zincblende AsGa (F-43m, no. 216), As vacancy, charge +2, spin 1/2, about C3v symmetry, nucleus: As with 4 Ga at 2.45 to 2.46 Å, 6.02 Å from the atom with the most spin, mean of 3 alike; DFT-HSE06 (remark: this charge is never the stable one; the isotropic part lacks core polarization; in a test radical the isotropic part was over 25% off the all-electron value); ⁷⁵As isotropic hyperfine coupling constant a_iso 9.22 MHz; axial hyperfine interaction parameter b for ⁷⁵As (where A∥ = a + 2b) 2.76 MHz